interstitial O in amorphous In-Ga-Zn-O with an In:Ga:Zn atomic ratio of 5:1:6, charge -1, with O bonded to Zn at 1.88 Å, Zn at 1.96 Å, Zn at 1.97 Å, In at 2.43 Å; DFT-r2SCAN (remark: a learned potential made the glass); Bader charge of that O: -1.22 e